Computed values

DFT (r2SCAN) run on Co substitution for Si at the (114)[1-10] symmetric tilt GB in C11b-type MoSi2, Si-site substitution at the site of greatest compression, GB area per solute 0.81 nm² (remark: not checked against measurements) finished: solute segregation energy, referenced to a substitutional site in bulk MoSi2 (negative values favour segregation) = -0.86 eV
RPBE+D4 run on substitutional Cl on a Si site at the tetragonal MoSi2(110)/bilayer-graphene coincidence interface, solute density one per 0.71 nm², 4:13 coincidence cell, 13.9° rotation, graphene strained by 2.1% and 1.8% (remark: not checked against measurements; an idealized interface, with no sites tried inside the graphene; its dispersion energy is unsure; its electronic state is unsure; the solute relaxes over 1 Å off that site) finished: minimum segregation energy over all sites, relative to a substitutional site in bulk MoSi2 (negative if bound) = -3.44 eV